Computed values

## Ni$_{16}$Ge$_{15}$Te (Pm, #6)
r2SCAN results
decomposition energy (negative if stable): 74 meV atom⁻¹
cohesive energy (E$_{coh}$): 4.40 eV/atom
DOS at E$_F$: 0.35 per eV per atom

## In$_2$GaAlAs$_4$ (R3m, #160)
r2SCAN+rVV10 results
decomposition energy (negative if stable): 29 meV atom⁻¹

## Rh$_2$AgSn (Fm$\bar{3}$m, #225)
r2SCAN results
decomposition energy (negative if stable): 28 meV atom⁻¹
DOS at E$_F$: 0.40 per eV per atom

## HfTe$_4$ (P2$_1$/m, #11)
r2SCAN+rVV10 results
decomposition energy (negative if stable): 29 meV atom⁻¹

## ZnAu$_2$SiTe$_4$ (P$\bar{4}$, #81)
HSE06 results
remark: with spin-orbit coupling
decomposition energy (negative if stable): 48 meV atom⁻¹

## KBaBiSnO$_6$ (F$\bar{4}$3m, #216)
r2SCAN results
remark: with spin-orbit coupling
decomposition energy (negative if stable): 43 meV atom⁻¹

## Bi$_9$VO$_{16}$ (P$\bar{4}$, #81)
r2SCAN results
decomposition energy (negative if stable): 33 meV atom⁻¹

## NiCr$_3$Ru$_4$(BO$_3$)$_8$ (R$\bar{3}$, #148)
r2SCAN results
decomposition energy (negative if stable): 35 meV atom⁻¹
DOS at E$_F$: 0.32 per eV per atom